First-principles data

InGaZnO4 with an amorphous structure, O atom (of a hydroxyl; neighbours Ga at 2.11 Å (which has 5 O), Zn at 2.11 Å (6 O), In at 2.19 Å (5 O); H at 0.969 Å; 0.97 Å from the defect) at interstitial H (charge +1; as a hydroxyl; nearest metals Ga at 2.6 Å, In at 2.6 Å, Zn at 2.6 Å, Zn at 2.9 Å and Ga at 3.2 Å) / HSE06 on r²SCAN geometries (remark: such values missed their lab check; a learned potential made the glass; includes a lasting rearrangement of the glass) / ¹⁷O NMR quadrupolar coupling parameter C_Q -5.72 MHz / asymmetry ηQ of the quadrupole coupling tensor 0.55
amorphous oxide with a metal composition of In:Ga:Zn = 4:1:1, O atom (bonded to 3 In; 1.62 Å from the defect) at an O vacancy holding two H (charge +2; as one H on metal and a hydroxyl; the missing O was bonded to 3 In and 1 Zn; nearest metals Zn at 1.9 Å, In at 2.1 Å, In at 2.2 Å, In at 2.4 Å and In at 3.6 Å) / LAK on r²SCAN geometries (remark: such values missed their lab check; a learned potential made the glass) / ¹⁷O NMR quadrupolar coupling parameter C_Q 1.18 MHz
amorphous oxide with a metal composition of In:Ga:Zn = 1:1:4, O atom (bonded to 4 Zn; 3.37 Å from the defect) at interstitial H (charge -1; as H on metal; nearest metals Zn at 1.6 Å, Zn at 1.9 Å, Zn at 2.6 Å, Zn at 2.8 Å and Zn at 2.9 Å) / HSE06 on r²SCAN geometries (remark: such values missed their lab check; a learned potential made the glass; usually not the lowest form at this charge; includes a lasting rearrangement of the glass) / ¹⁷O NMR quadrupolar coupling parameter C_Q 3.07 MHz
amorphous oxide with a metal composition of In:Ga:Zn = 3:2:1, O atom (bonded to 3 In and 1 Ga at 1.87 to 2.40 Å), defect-free, quenched sample 1 / r²SCAN with semicore states (remark: such values missed their lab check; a learned potential made the glass) / ¹⁷O NMR quadrupolar coupling parameter C_Q -2.51 MHz